Calculations on a Cl atom (in Cl3Nb; bonded to Nb; accepting an H bond from O; Cl-Nb 2.34 Å; one of 2 alike) of the adsorbed product of the step O-H* + O-NbCl4* → (O)2NbCl3* + HCl (earlier: NbCl5 binds at O-H and loses Cl as HCl) on a-SiO2 (4.1 OH/nm²) (coverage 0.69 per nm²) with r²SCAN+rVV10 (remark: one small patch, and a learned potential made the glass; the surface is metastable, as it has a lower form; the product may have lower forms) yield a H-bond distance as acceptor, measured to the H on the donor O of 2.45 Å and a vertical distance above the highest heavy atom of the adsorbate-free surface of 1.7 Å.